DFT results

DFT-HSE06 run on monoclinic Zr₂CoNiSi₂ (#12), +1.5% strain applied along the [100] axis finished: theoretical band gap E_g = 0.00 eV